DFT results

Compound	Symmetry	Case	Functional	Remark	Result
4H-SiC	-	vacancy-hydrogen pair (V(Si)–H(i)), in its lowest form at each charge	DD-r2SCAN	not checked against measurements	relaxation volume of the defect with charge 0 3.9 Å³; biaxial strain coefficient of the formation energy, (001) plane, tensile strain positive, charge state q = 0 -89 meV/%; lowest slope of formation energy vs. tensile strain among defect orientations, uniaxial stress along [100], charge 0 -49 meV/%; maximum ∂E_form/∂ε over orientations, uniaxial tension along [100] with lateral relaxation, charge state 0 -28 meV/%
C	Fd-3m	Ge on C's site next to N on C's site, in its lowest form at each charge	DD-r2SCAN	-	relaxation volume of the defect with charge 0 12.3 Å³; minimum dE_f/dε over defect orientations for biaxial tensile strain in the (001) plane, charge state 0 -693 meV/%; max. slope of formation energy vs. (001) biaxial tensile strain across orientational variants of the defect, charge 0 -537 meV/%; lowest slope of formation energy vs. tensile strain among defect orientations, uniaxial stress along [110], charge 0 -434 meV/%; maximum ∂E_form/∂ε over orientations, uniaxial tension along [110] with lateral relaxation, charge state 0 -248 meV/%
GaAs	-	silicon-zinc pair (Si(Ga)–Zn(Ga)), in its lowest form at each charge	DD-r2SCAN	-	relaxation volume of the defect with charge 0 -4.1 Å³; minimum dE_f/dε over defect orientations for biaxial tensile strain in the (001) plane, charge state 0 19 meV/%; max. slope of formation energy vs. (001) biaxial tensile strain across orientational variants of the defect, charge 0 23 meV/%; lowest slope of formation energy vs. tensile strain among defect orientations, uniaxial stress along [110], charge 0 9 meV/%; maximum ∂E_form/∂ε over orientations, uniaxial tension along [110] with lateral relaxation, charge state 0 12 meV/%
ZrC	Fm-3m	B migration by the interstitial mechanism, at the highest saddle for diffusion in three dimensions, B next to 2 C	DFT-r2SCAN	rough, from a coarse k-mesh	relaxation volume 10.5 Å³